DFT results

crystal & space group & functional & result \\
\hline
Hf2Mo3Pt & R-3m & HSE06 & softest optical mode frequency at q = 0 (negative if unstable) 83.96 cm^-1 \\
Bi2Si2O7 & C2/m & r2SCAN+D3(BJ)-ATM & average volume per atom 13.7 Å3/atom \\